| Compound | System | Functional | Remark | Intensity-weighted band centre (harmonic) [cm-1] |
|---|---|---|---|---|
| α-cristobalite SiO2(101) with 4.9 single silanols per nm² | band of the bend of CH bonded to two C and Ru (mixed with the C-C stretch of CH bonded to two C and Ru; the 3rd highest in wavenumber of 5 such; 2 modes per cell) at the reacting site before the step O-Ru(C5H5)* + H2O + H2O → O-Ru(OH)* + CpH + H2O (earlier: RuCp2 binds at O-H and loses Cp as CpH), 1.6 nm² cell | PBEsol | such values missed their lab check in r2SCAN+rVV10 | 1024 |